Task: estimate the HSE06 result for Ga_Hf near the a-HfO2/a-InGaZn4O7 interface (z = 0.4 Å into a-HfO2 (z = 0 at interface 2), bonding neighbors: 7 O) (remark: one site in one model; a metastable level; this method missed its lab check; includes rebonding).
Answer: vertical CTL (0 → -1) referenced to the VBM of a-InGaZn4O7 2.78 eV, energy gained by relaxing the defect in charge state -1 from the geometry of charge state 0 1.66 eV and ΔQ (0/-1) 9.4 amu^½ Å